DFT results

compound, space group, functional, plasma frequency ω_p of the free electrons [eV]
Ti5Ge3, P63/mcm, "r2SCAN, from the optical spectrum", 2.40